| Compound | System | Functional | Remark | Segregation energy from substitutional solution in bulk molybdenum (negative when the solute is bound) [eV] |
|---|---|---|---|---|
| Ta at the Σ3 (112)[1-10] symmetric tilt grain boundary in bcc Mo | substituting on the most open Mo site, one solute atom per 0.73 nm² | r2SCAN meta-GGA | this method missed its lab check | 0.03 |